Simulation summary

Within r²SCAN, Sc:Hf0.75Zr0.25O2 in the antipolar Pbca phase, 12.5 cation% Sc, with compensating V_O on 3.12% of O sites (no applied stress, one SQS realization with cell contents Hf21Zr7Sc4O62) (remark: not checked against measurements) is found to have a shortest edge of the pseudocubic cell of 5.027 Å, a middle edge of the pseudocubic cell of 5.099 Å and a longest edge of the pseudocubic cell of 5.207 Å.